Computed values

* TaOs4Al3 (#229), partner: MgO(001): r2SCAN work of adhesion to MgO(001) by r2SCAN 2.02 J/m²
* Ta3N (#12), partner: MgO(001): r2SCAN work of adhesion to MgO(001) by r2SCAN 1.66 J/m², wetting ratio with MgO(001) by r2SCAN 0.25
* ScTi3V4W4B8C4 (#25): r2SCAN work of adhesion to MgO(001) by r2SCAN 2.05 J/m², wetting ratio with MgO(001) by r2SCAN 0.60
* Hf9CdSn2 (#123), partner: MgO(001): r2SCAN work of adhesion to MgO(001) by r2SCAN 1.95 J/m²